{"compound": "stishovite (SiO2)", "space_group": "P42/mnm", "system": "(100) surface, 4.2 Å film", "experimental value": "SiO2 (amorphous): ionisation energy = 9.4 eV", "method": "PBEsol+D3(BJ)", "VBM depth below vacuum [eV]": 8.90}
{"compound": "MgCd3Zn4O8", "space_group": "P3m1, No. 156", "method": "MACE-MPA-0 (machine-learned potential)", "V/N [Å³/atom]": 14.0}
{"compound": "LiCoF4 (010)", "space_group": "P21/c, No. 14", "system": "slab thickness = 9.6 Å", "method": "DFT-r2SCAN", "remark": "not the ground state", "net magnetization [μB/atom]": 0.67}
{"compound": "In4AlP5", "space_group": "I-4, No. 82", "method": "PBE+D3(BJ)", "directional harmonic mean hole mass ⟨1/m_h*⟩⁻¹ [m_e]": 0.167}